{"compound": "near-interface C_O in a-SiO2/a-InGaZnO4 (model 2)", "system": "in the amorphous InGaZnO4, 4.0 Å away from interface 1", "method": "r²SCAN", "remark": "one site in one model; a metastable level in HSE06; the glass itself may hold the carrier; includes a wider rearrangement of the stack; the same calculation in HSE06 missed its lab check", "thermodynamic transition level ε(+2/+1) relative to the valence band maximum of amorphous InGaZnO4 [eV]": 1.28, "thermodynamic transition level ε(0/-1) relative to the valence band maximum of amorphous InGaZnO4 [eV]": 1.48}
{"compound": "near-interfacial V_O defect containing 2 added F atoms, a-Al2O3 on a-InGaZnO4", "system": "in the amorphous InGaZnO4, 0.7 Å away from interface 2", "method": "r²SCAN", "remark": "one site in one model; the same calculation in HSE06 missed its lab check", "thermodynamic transition level ε(+2/0) relative to the valence band maximum of amorphous InGaZnO4 [eV]": 0.41}